{"formula": "Al19AuLa5", "sg": "#107", "xc": "r2SCAN", "DOS at the Fermi level [per eV per atom]": 0.51}
{"formula": "Al4CoHf", "sg": "#51", "xc": "r2SCAN", "DOS at the Fermi level [per eV per atom]": 0.57}
{"formula": "GaRhFe2", "sg": "#216", "xc": "r2SCAN", "DOS at the Fermi level [per eV per atom]": 0.76}
{"formula": "Rh6Mg5As", "sg": "#71", "xc": "r2SCAN", "DOS at the Fermi level [per eV per atom]": 0.30}
{"formula": "Mn8WTa3", "sg": "#1", "xc": "r2SCAN", "DOS at the Fermi level [per eV per atom]": 0.86}
{"formula": "GaRu5Y6", "sg": "#71", "xc": "r2SCAN", "DOS at the Fermi level [per eV per atom]": 0.34}
{"formula": "CuPt2Hf", "sg": "#139", "xc": "r2SCAN", "DOS at the Fermi level [per eV per atom]": 0.35}
{"formula": "CrZrGe", "sg": "#62", "xc": "r2SCAN", "DOS at the Fermi level [per eV per atom]": 0.60}
{"formula": "Zr4CrBi2", "sg": "I4/mcm", "xc": "r2SCAN", "DOS at the Fermi level [per eV per atom]": 0.18}
{"formula": "CoMoTaTi", "sg": "#216", "xc": "r2SCAN", "DOS at the Fermi level [per eV per atom]": 0.36}
{"formula": "GdCa2O3", "sg": "#164", "xc": "r2SCAN", "DOS at the Fermi level [per eV per atom]": 0.17}
{"formula": "Ir3CoSr4O12", "sg": "#2", "xc": "r2SCAN+U", "DOS at the Fermi level [per eV per atom]": 0.15}
{"formula": "Zn8Ag3Ba3", "sg": "#71", "xc": "r2SCAN", "DOS at the Fermi level [per eV per atom]": 0.53}
{"formula": "Ni7Tm3B2", "sg": "#194", "xc": "r2SCAN", "DOS at the Fermi level [per eV per atom]": 0.46}
{"formula": "Pd3CoTi4", "sg": "#123", "xc": "r2SCAN", "DOS at the Fermi level [per eV per atom]": 0.85}
{"formula": "Sc2CoSi2", "sg": "Pbam", "xc": "r2SCAN", "DOS at the Fermi level [per eV per atom]": 0.50}